DFT results

We ran r²SCAN on a chemically disordered alloy of BaY1.5La0.5PdO5 in P4/mbm and found that its ΔEf is -2.9 eV/atom. When a (110) slab of K2CdCr2O8·2H2O in P-1 (terminated by O over O and H) is calculated with r²SCAN, the surface energy per unit area is 0.3 J/m^2.